First-principles data

formula	space group	case	method	remark	result	lab value
NbN (niobium(III) nitride)	I41md, #109	+1.2% biaxial strain in the (001) plane	PBEsol on HSE06 bands with spin–orbit coupling	-	one-third of the trace of the hole mobility tensor at 300 K 3626 cm²/(V s); average hole mobility in the strained plane at 300 K 4385 cm²/(V s); hole mobility μ_⊥ at 300 K (perpendicular to the strain plane) 2106 cm²/(V s)	-
lithium gold hydride (LiAuH2)	R-3m, #166	-	PBEsol on HSE06 bands with spin–orbit coupling	doubtful	one-third of the trace of the hole mobility tensor at 300 K 598.7 cm²/(V s); in-plane (ab) hole mobility at 300 K 831.1 cm²/(V s); mean hole mobility transverse to the applied stress at 300 K 831.1 cm²/(V s)	-
2H-tungsten(IV) selenide	-	+1.8% shear strain between [11-20] and [0001]	PBEsol on HSE06 bands with spin–orbit coupling	-	one-third of the trace of the hole mobility tensor at 300 K 434.4 cm²/(V s)	WSe2 (P63/mmc): hole mobility = 200 cm²/(V s) (single crystal, 1e+17 carriers per cm³, p-type, as-grown)
indium gallium sulfide (InGaS2)	Cm, #8	-	PBEsol on HSE06 bands with spin–orbit coupling	doubtful: the result may have an error that comes from the set-up or the analysis	one-third of the trace of the hole mobility tensor at 300 K 80.82 cm²/(V s)	-
wurtzite beryllium selenide	P63mc, #186	+3% biaxial strain in the (11-20) plane	PBEsol on HSE06 bands with spin–orbit coupling	-	one-third of the trace of the hole mobility tensor at 300 K 235.7 cm²/(V s); average hole mobility in the strained plane at 300 K 127.1 cm²/(V s); hole mobility μ_⊥ at 300 K (perpendicular to the strain plane) 453.0 cm²/(V s)	-
CH	P-3m1, #164	-	PBEsol on HSE06 bands with spin–orbit coupling	-	one-third of the trace of the hole mobility tensor at 300 K 418.6 cm²/(V s); in-plane (ab) hole mobility at 300 K 627.8 cm²/(V s)	-
LiTiPtIn	F-43m	-	PBEsol on HSE06 bands with spin–orbit coupling	-	one-third of the trace of the hole mobility tensor at 300 K 21.78 cm²/(V s)	-
ZnSiN2 (zinc silicon nitride)	R3m, #160	at 5 GPa	PBEsol on HSE06 bands with spin–orbit coupling	doubtful	one-third of the trace of the hole mobility tensor at 300 K 58.14 cm²/(V s); in-plane (ab) hole mobility at 300 K 80.24 cm²/(V s); μ_h,c (300 K) 13.95 cm²/(V s)	-